Computed values

Formula	Space group	Case	Method	Remark	Result
H interstitial near the amorphous Al2O3/amorphous InGaZn4O7 interface	-	depth of 1.7 Å in amorphous InGaZn4O7 from interface 2, 1 O neighbor(s) in charge state +1, 2 Zn neighbor(s) in charge state -1	HSE	one site in one model	total spin magnetisation in charge state -1 0.00 μB; nearest-neighbor distance of the H atom, to Zn, charge state -1 1.8 Å; IAO charge on the hydrogen atom (q = -1) -0.56 e
amorphous Al2O3 surface with an OH density of 7.2 nm⁻²	-	reaction Mo(C6H6)2 → Mo(C6H6)* + C6H6 at a full inhibitor layer of aniline (bound by aniline + OH* → C6H6N* + H2O; 4.5 per nm²), 1.11 nm² periodic slab, gas held at 10 Pa	transition-state theory on rev-vdW-DF2//r2SCAN+rVV10	not checked against measurements; a structure isn't fully relaxed; a surface atom is drawn up, over an unknown barrier; from a constrained structure, not a true saddle; one patch of a glass that a learned potential made; the final products' energy is unknown; the slab has a lower form; with estimated vibrations	log10 of the net rate per site in s⁻¹ at 150 °C, ignoring competing reactions -107.0; log10 of the net rate per site in s⁻¹ at 250 °C, ignoring competing reactions -86.4; log10 of the net rate per site in s⁻¹ at 350 °C, ignoring competing reactions -72.4
Ni(111) with adsorbed cyclo-CH2CHCHCHCHCH	-	-	rev-vdW-DF2	-	shortest C–Ni bond length between adsorbate and surface 1.98 Å; longest intra-adsorbate C-C bond length 1.51 Å
Si2N2O	Cmc21	vacancy of N next to interstitial H, charge +1, spin 1/2, about C1 symmetry, nucleus: N with 3 Si at 1.69 to 1.74 Å, 1.69 Å from the atom with the most spin	HSE	this charge is never the stable one	PAW-sphere p spin population of the atom 0.056 electrons
β-Si3N4	-	substitutional Sb on the N site (SbN), charge -1, spin 1/2, on the N site with 3 Si at a mean 1.74 Å, about Cs symmetry, nucleus: N with 3 Si at 1.68 to 1.83 Å, 1.83 Å from the atom with the most spin, mean of 2 alike	DD-PBE0 on HSE06 geometries	this charge is never the stable one	isotropic part of the nitrogen-14 hyperfine tensor 58.3 MHz; ¹⁴N anisotropic hyperfine constant b (A∥ = a + 2b) 3.76 MHz; ¹⁴N quadrupole coupling constant e²qQ/h -1.88 MHz; local spin population from Voronoi analysis 0.097 electrons
neutral Rb atom interacting with a neutral Re atom in vacuum	-	pair energy minus the sum of the isolated-atom energies, lowest state found	scalar-relativistic MP2	not checked against measurements; lacks spin-orbit coupling, which matters here; less sure, as one determinant describes the pair poorly	interatomic potential energy U(r) at r = 2 Å 4.195 eV; interatomic potential energy U(r) at r = 2.6 Å 1.071 eV; interatomic potential energy U(r) at r = 2.8 Å 0.778 eV; interatomic potential energy U(r) at r = 3 Å 0.327 eV
OH-terminated amorphous SiO2 (4.1 OH nm⁻²)	-	Ti atom (bonded to 4 O, and to O of the surface) of intact adsorbed Ti(OMe)4, at a coverage of 0.69/nm²	PBEsol ΔSCF on r2SCAN+rVV10 geometries	its lab check passed, but had no case like this; one small patch, and a learned potential made the glass; the surface is metastable, as it has a lower form; its calibration, in a metal, may not carry over; less sure for a transition metal in a compound	titanium 2p3/2 ionisation energy referred to the adsorbate-free surface's vacuum level after calibration against a single measured line 462.90 eV
cubic BAs	F-43m	Sb on As's site, neutral, 1e20 defects/cm³	r2SCAN + T-matrix and Boltzmann transport	this method missed its lab check	κ_lat at room temperature with boundary scattering (L = 20 nm) 20.8 W/m·K; κ_lat at room temperature with boundary scattering (L = 100 nm) 63.5 W/m·K; κ_lat at room temperature with boundary scattering (L = 1000 nm) 142 W/m·K
monoclinic Hf0.5Zr0.5O2, space group P21/c, doped with yttrium (6.25% of cation sites) and containing 1.56% compensating oxygen vacancies	-	in-plane lattice fixed to the polar phase's (001) plane at -1% biaxial strain, most stable orientation of this phase, one Hf15Zr15Y2O63 special quasirandom structure	GGA-PBEsol	not checked against measurements	mean static relative permittivity at constant strain 18.4; static ε_zz at fixed strain, z along the film normal, the long axis along z and the twofold axis normal to z 16.0; mean electronic dielectric constant 5.06; lowest principal low-frequency permittivity at constant strain, electronic plus ionic 15.7; ε_2^S (static, ε_1^S ≤ ε_2^S ≤ ε_3^S, principal values) 19.5; largest principal static relative permittivity ε^S 20.2
gaseous ZrCl3Br⁻	-	doublet, anion of: bromotrichlorozirconium	ωB97X-D3(BJ)	-	zero-point energy 0.104 eV; lowest normal-mode frequency (harmonic) 49 cm-1; largest harmonic wavenumber 359 cm-1
Ge (Fd-3m) with Sb on 3.12% of the Ge sites (1.4×10²¹ cm⁻³)	-	periodic array of neutral dopants, at the undoped r2SCAN lattice, no spin-orbit coupling, conduction band edge taken at L	HSE06 on r2SCAN geometries	this method missed its lab check	rigid-band blue shift of the absorption edge of the undoped host at the same electron density 0.596 eV; rigid-band conductivity effective mass of the pure host at the same free-electron density 0.203 mₑ; bare plasma energy for the same number of electrons in the rigid bands of the undoped host 3.05 eV
the Y vacancy on Y-terminated CrB-type YSi(010)	-	ideal cut, lowest-energy termination	RPBE + transition-state theory with r2SCAN vibrations	the same calculation in r2SCAN missed its lab check on pure metals' adatoms; uses lower magnetic states in which it wasn't relaxed; this ideal face wouldn't be stable in equilibrium	log10 of the defect diffusion coefficient in cm²/s at 300 °C perpendicular to [001] -24.4; log₁₀ δD (surface mass transport, cm³/s, 100 °C, across [001], stoichiometric) -51.7; log₁₀ δD (surface mass transport, cm³/s, 300 °C, across [001], stoichiometric) -36.8; log₁₀ δD (surface mass transport, cm³/s, 400 °C, across [001], stoichiometric) -32.7